Crystal & Symmetry & System & Functional & Remark & Result \\
\hline
indium arsenide & #216 & P_As at the ISF on the (111) plane, defect charge of 0 & r2SCAN (VASP) & - & ΔV$_{rel}$ at a site remote from the fault plane -5.5 Å^3 \\
α-cristobalite SiO$_{2}$ (101) with silanol number α$_{OH}$ = 4.9 nm⁻² (single silanols) & - & N atom (in a molecule with no bond to the surface; bonded to H and 2 C; donating an H bond to O) of intact adsorbed pyrrole, adsorbed at a surface density of 0.61 × 10¹⁴ per cm² & HSE06 ΔSCF on r2SCAN+rVV10 geometries & not checked against measurements & core-level N 1s binding-energy shift (relative to N bonded to H and 2 C in gaseous pyrrole) -0.45 eV \\
removal of one chlorine atom from an isolated RuF3Cl molecule to leave RuF3 & - & - & CCSD(T)//ωB97X-D3(BJ) & not checked against measurements; some of this molecule's thresholds have a large triples correction; a ground state's spin is unsure & 0 K bond dissociation energy 2.40 eV \\
BHOC(CH$_{3}$)(CHC(CH$_{3}$)(O))* → BH* + acac* on Rh(211) & - & acac: acetylacetonate & rev-vdW-DF2 & this method missed its lab check; a bond is so stretched that an adsorbate may be little more than its pieces; further bonds break past the saddle & activation energy from the adsorbed reactant 0.51 eV \\
the aqueous equilibrium [Hg(H2O)6]²⁺ + NO3⁻ ⇌ [Hg(NO3)(H2O)5]⁺ + H2O & - & ligand, in any protonation state: nitrate & r2SCAN-D4/SMD//B3LYP-D4 with no outer waters & the same calculation in ωB97M-V/SMD missed its lab check; the method's mean absolute error on like measurements is 8.8 log units & log10 K$_{assoc}$ at T = 25 °C 2.0 \\
step in which adsorbed CCHCH(O)CHCHC and adsorbed O react to give adsorbed CCHCHC(O)CHC and adsorbed OH on Ru(10$\bar{1}$5) & - & - & rev-vdW-DF2 & this method missed its lab check; a much lower path may exist & activation energy relative to the separately adsorbed reactants 2.20 eV \\
surface reaction SiH$_{4}$(ads) + Cl(ads) → SiH$_{3}$(ads) + HCl(ads) on Mo(110) bearing 5.3 preadsorbed Cl per nm² & - & lateral cell area: 1.12 nm² & r2SCAN+rVV10//rev-vdW-DF2 & not checked against measurements; the layer rearranges into a higher form than its reference, and a lower one may exist; it may split as it lands; an adsorbed state may be short-lived & ΔE of reaction with adsorbates at infinite separation 1.52 eV \\
wurtzite gallium nitride & - & N vacancy (V$_{\mathrm{N}}$), total magnetic moment 0 μB for q = +3 and 1 μB for q = +2 & DD-r2SCAN & one charge is never the lowest (negative U); such values missed their lab check & vertical emission energy for radiative electron capture at charge state +3 2.04 eV; vertical absorption energy for exciting a valence band electron to the defect at charge +3 1.65 eV \\
palladium & #225 & one nitrogen atom captured by a single vacancy, nitrogen uptake from gaseous N$_{2}$ at a site bordered by 5 Pd, counting the cost of creating the vacancy & r2SCAN+rVV10 on rescaled r2SCAN geometries & not checked against measurements; run without spin, though r2SCAN would give the crystal moments & heat of solution without zero-point correction 2.19 eV; solution energy E$_{sol}$ with r²SCAN ZPE 2.21 eV \\
hafnia & #29 & O vacancy next to a C-on-O substitution (V$_{\mathrm{O}}$–C$_{\mathrm{O}}$), charge -1, spin 1/2, on the O site with 3 Hf at a mean 2.10 Å and the O site with 4 Hf at a mean 2.18 Å, about C1 symmetry, nucleus: C with 4 Hf at 2.08 to 2.17 Å, part of the defect, 4.42 Å from the atom with the most spin & r2SCAN on HSE06 geometries & this charge is never the stable one; the electron may be partly the host's own; in a test radical the isotropic part was over 25% off the all-electron value & carbon-13 contact hyperfine coupling 16.1 MHz; b(¹³C) (where A∥ = a + 2b) 5.72 MHz \\
single gas-phase pair of neutral Be and Pd atoms & - & energies in the center-of-mass system, collision at zero impact parameter, lowest state found & scalar-relativistic LDA & not checked against measurements & r$_{min}$(E = 1 eV) 1.363 Å; r$_{min}$(E = 3 eV) 1.296 Å; r$_{min}$(E = 10 eV) 1.157 Å; r$_{min}$(E = 30 eV) 0.979 Å; r$_{min}$(E = 100 eV) 0.757 Å; r$_{min}$(E = 300 eV) 0.547 Å \\
amorphous In-Ga-Zn oxide (In:Ga:Zn = 5:1:3) & - & O atom (neighbours Ga at 1.84 Å (which has 4 O), Zn at 1.96 Å (4 O), In at 2.01 Å (5 O); 2.9 Å from the defect) at an O vacancy holding one H (charge +1; as H on metal; the missing O was bonded to 2 In and 2 Zn; nearest metals Zn at 1.7 Å, In at 2.5 Å, In at 2.7 Å, Zn at 2.8 Å and Ga at 3.1 Å) & LAK ΔSCF on r2SCAN geometries & not checked against measurements; a learned potential made the glass; includes a lasting rearrangement of the glass; without the cell's charged background, about 0.2 eV higher per unit of positive charge & O 1s core-level binding energy shift relative to the O average in the defect-free film -0.04 eV \\
Hf$_{0.5}$Zr$_{0.5}$O$_{2}$ (polar orthorhombic Pca2₁) doped with Ga on 6.25% of the cation sublattice and charge-balanced by vacancies on 1.56% of O sites & - & fully relaxed (zero stress), one Hf$_{15}$Zr$_{15}$Ga$_{2}$O$_{63}$ SQS realization, single ferroelectric domain, Voigt axes 1 ∥ long lattice vector and 3 ∥ P counted from fluorite & DFT-LDA & not checked against measurements & stress-form piezoelectric constant (e33) -1.24 C/m2; stress-form piezoelectric constant (e31) -0.78 C/m2; stress-form piezoelectric constant (e32) -1.42 C/m2; stress-form piezoelectric constant (e15) -0.12 C/m2; stress-form piezoelectric constant (e24) 1.00 C/m2 \\
single Al-for-Co substitution 3.0 Å under the mixed Co–Si termination of CoSi(100) & - & - & BEEF-vdW on rescaled rev-vdW-DF2 geometries & the same calculation in rev-vdW-DF2 missed its lab check on pure metals; the clean slab may be magnetic & ΔE for host + Al(s) → host with Al replacing one Co + Co(s, ferromagnetic) 1.24 eV \\
splitting of Ta(C$_{2}$H$_{4}$)(CH$_{3}$)$_{3}$Cl* into Ta(CH$_{3}$)$_{3}$Cl* and C$_{2}$H$_{4}$* on the Al$_{3}$Ta(110) surface with aluminum as the outermost layer & - & - & harmonic transition-state theory on optB88-vdW//rev-vdW-DF2 & the same calculation in rev-vdW-DF2 missed its lab check on barriers; a lower path, on which other bonds change too, may exist & log₁₀ of the forward rate constant k$_{f}$ (s⁻¹) at 200 °C -0.2; log₁₀ of the forward rate constant k$_{f}$ (s⁻¹) at 300 °C 2.5; log₁₀ of the forward rate constant k$_{f}$ (s⁻¹) at 400 °C 4.4; log10 of the reverse rate constant in s⁻¹ at 300 °C, per site at unit coverages -4.1 \\
clean (100) surface of TiN & - & C atom (bonded to 2 H and 2 C; one of 4 alike) of intact adsorbed HexSH, adsorbed at a surface density of 0.86 × 10¹⁴ per cm² & r2SCAN on r2SCAN+rVV10 geometries & - & C Bader charge (ground state) 0.10 e; spread of initial-state C 1s binding-energy shifts over like sites (maximum minus minimum) 0.52 eV \\